ordered Hf<sub>0.5</sub>Zr<sub>0.5</sub>O<sub>2</sub> [No. 7], Si-vacancy pair (Si<sub>Hf</sub>–V<sub>O</sub>), O site, CN = 2 Hf + 1 Zr, ⟨d⟩ = 2.11 Å, M = 0 μB (q = 0) and 1 μB (q = -1), metastable geometry for q = -1 | HSE06 (remark: it has rearranged away from the named sites) | transition level above valence band (0/-1): 5.08 eV | transition level below conduction band (0/-1): 0.54 eV
4H-SiC, N-Ti pair (N<sub>C</sub>–Ti<sub>Si</sub>), lowest-energy structure taken separately for each charge | DD-r²SCAN (remark: not checked against measurements) | transition level above valence band (+1/0): 2.33 eV | pressure coefficient of the transition level's height above the valence band (+1/0): 12 meV/GPa | pressure coefficient of the transition level's depth below the conduction band (+1/0): -9 meV/GPa